Calculated properties

Sc4BiPSe2 (P2/m); r2SCAN (remark: metallic, and in good metals electrons carry most of the heat); Pugh's ratio B/G 1.58; vl 5.21 km s⁻¹; shear wave velocity 3.05 km s⁻¹; Debye sound velocity vD 3.38 km s⁻¹; θD 361 K; κph,min 0.81 W m⁻¹ K⁻¹